Computed values

| formula | case | functional | remark | log10 of that cell's dilute-gas permeability in mol/(m s Pa) at 200 °C | log10 of that cell's dilute-gas permeability in mol/(m s Pa) at 400 °C | log10 of that cell's dilute-gas permeability in mol/(m s Pa) at 900 °C |
|---|---|---|---|---|---|---|
| a-SiO<sub>2</sub> with a low mass density | one Kr atom, at the migration bottleneck of one glass model, inside a ring with 9 Si and 9 O members, centred 2.76 Å from the nearest atom before gas insertion, tightest contact 2.98 Å from guest Kr to host O | transition-state theory on r2SCAN+rVV10 | not checked against measurements; the glass is a bond-switching model; uncertain by an order of magnitude or more; a real film may be far more permeable | -14.8 | -14.5 | -14.2 |